Within HISS, Au replacing Hf (Au_Hf) in ordered Hf0.5Zr0.5O2 (Pc) (total magnetic moment 0 μB for q = +1 and 1 μB for q = 0) (remark: such barriers missed their lab check, and real ones can be far lower) is found to have a Marcus electron-capture barrier, q = +1 of 1.21 eV.
Within RPBE, an isolated Pt adatom on Au(100) (remark: the same calculation in r2SCAN+rVV10 missed its lab check on barriers) is found to have an E_a for hopping along the fast-diffusion direction of 1.087 eV and an adatom–surface atom exchange barrier, E_ex of 0.135 eV.
AlMo3 (Pm-3n) (Cr3Si-type, (001)[110] shear, other stress components relaxed) was studied in RPBE (remark: the same calculation in r2SCAN missed its lab check), where its ideal shear strength (first maximum of the true stress) equals 20.3 GPa.
Within HSE06 on r2SCAN geometries, an O atom (bonded to 3 Ga at 1.86 to 1.91 Å) in amorphous Ga-Zn oxide (Ga:Zn = 5:1) (defect-free, quenched sample 4) (remark: such values missed their lab check; a learned potential made the glass) is found to have a C_Q(¹⁷O) of 5.59 MHz.
Within PBEsol on HSE06 geometries, a S–Zn defect pair (S_Si–Zn_Si) in diamond cubic silicon (charge +1, spin 1/2, about Cs symmetry, nucleus: Zn with 3 Si at 2.34 to 2.41 Å and 1 S at 2.59 Å, part of the defect, 2.41 Å from the atom with the most spin) (remark: probably depends on the cell's size; the sign means little, as η is near 1) is found to have a ⁶⁷Zn quadrupolar coupling constant C_Q of -33.1 MHz.
Within rev-vdW-DF2//r2SCAN+rVV10, the ligand transfer F* + SiF2Cl2 → Cl* + SiF3Cl, which hands Cl to a top Si atom (originally bonded to 3 O and 1 F) on α-cristobalite SiO2(101) with 4.9 F per nm² (1.63 nm² cell) (remark: r2SCAN+rVV10 missed its lab check on barriers) is found to have an activation energy E_a, referenced to the adsorbed state of 1.92 eV, an E_TS relative to the separated reactants of 1.64 eV, an activation energy of the reverse reaction, measured from the adsorbed products of 1.81 eV and an overall barrier height with desorption, max(E_j − E_i) for state j after state i of 1.92 eV.
Within DFT (r2SCAN), vacancy-assisted Sc migration in platinum dialuminide (Fm-3m) (substitutional on the Al site, paired with V_Al) (remark: not checked against measurements) is found to have a solute–vacancy binding energy (positive = attractive) of 0.20 eV.
Within r2SCAN+rVV10, the band of the C-H stretch of CH3 bonded to N (the 2nd highest in wavenumber of 7 such; 2 modes per cell) at the reacting site after the step Ta(NMe2)5 → Ta(NMe2)4* + NMe2* on clean Ru(0001) (computational cell 1.0 nm² in area) (remark: such values missed their lab check in r2SCAN+rVV10; the product may have lower forms) is found to have a harmonic frequency ω of the band's lowest-frequency mode of 3108 cm-1 and a harmonic frequency ω of the band's highest-frequency mode of 3131 cm-1.
Within DFT (r2SCAN), a Zn atom (with a share of the trapped electrons; neighbours O at 1.99, 2.02 and 2.13 Å; nearest metal Zn at 2.50 Å; 1.62 Å from the defect) at an O vacancy (charge 0; the missing O was bonded to 1 In and 2 Zn; nearest metals Zn at 1.6 Å, Zn at 1.6 Å, In at 2.1 Å, Zn at 2.8 Å and In at 3.0 Å) in a-InGaZnO (In:Ga:Zn = 1:1:2) (remark: not checked against measurements; a learned potential made the glass; with the core hole its sign may differ) is found to have a Zn 1s binding energy shift without final-state effects, relative to the Zn average in the defect-free film of 0.69 eV and an initial-state ΔBE(Zn 1s) vs. the same atom without the defect of 0.96 eV.
An Al–O defect pair (Al_Si–O_N) in disilicon dinitride oxide (Cmc21) (charge -1, spin 1/2, about C1 symmetry, nucleus: Al with 2 O at 1.71 to 1.74 Å and 2 N at 1.83 to 1.84 Å, part of the defect, 3.65 Å from the atom with the most spin) was studied in DD-PBE0 on HSE06 geometries (remark: this charge is never the stable one), where its N↑ − N↓ in the atom's Voronoi cell equals 0.000 electrons.
An isolated [2-1-10] nanowire with a diameter of 1.08 nm, made of niobium disilicide (P6222) (modeled as a periodic Nb10Si20 cell of 30 atoms) was studied in DFT (r2SCAN) (remark: partly reconstructed from the ideal cut; magnetic here, unlike the bulk, perhaps spuriously; functionals differ widely on its moments; its moments gain little, and may vanish with more k-points), where its electronic density of states at the Fermi energy, N(E_F) equals 0.430 states/(eV atom).
Within r2SCAN+rVV10//rev-vdW-DF2, the reaction SiH2I2* → SiHI2* + H* on Si-terminated Mo3Si(110) precovered with 8.9 Cl per nm² (1.35 nm² cell) (remark: the same calculation in rev-vdW-DF2 missed its lab check on clean surfaces' barriers; it may split as it lands; the barrier may be too high, as the path starts above the reactants' lowest state; the surface itself rearranges; the layer rearranges into a higher form than its reference, and a lower one may exist) is found to have a forward activation barrier from the adsorbed reactant of 2.68 eV.